orthorhombic Li$_{3}$Nb$_{3}$FeOs$_{2}$Sn$_{3}$ (space group #44) was studied in hybrid DFT (HSE06), where its calculated energy band gap equals 0.98 eV.